Computed values

diffusion of Pt along the fcc Cu Σ5 (210)[001] symmetric tilt GB was studied in PBEsol (remark: the same calculation in r2SCAN missed its lab check), where its relative energy of substitutional Pt, referenced to the most stable Pt state there equals 0.00 eV, its energy of the Pt–vacancy pair on the Cu lattice sites above the Pt ground-state configuration there equals 0.48 eV and its interstitial or interstitialcy Pt defect energy, with the most stable Pt state there as zero equals 0.28 eV.